Simulation summary

Within DFT-HSE06, N on O's site near the interface of amorphous Al2O3 on amorphous InGaZnO4 (1.8 Å into the amorphous InGaZnO4 from interface 2, at a site bonded to 2 In + 2 Zn) (remark: one site in one model; the glass itself may hold the carrier; includes a wider rearrangement of the stack; not converged with the cell's size; an unsure charge correction; this method missed its lab check; includes rebonding) is found to have a vertical charge transition level above the VBM of amorphous InGaZnO4 (charge +4 → +5) of 0.37 eV, a lattice relaxation energy following the vertical +4 → +5 transition of 1.53 eV and a 1D configuration coordinate offset ΔQ, charge states +5/+4 of 9.3 amu^½ Å.